Calculated properties

Al1 Nb1 W2 in I4_1/amd, #141 by TM (remark: doubtful: it includes the strain energy of another functional's geometry) → energy relative to the I4/mmm ordering -13.44 meV per atom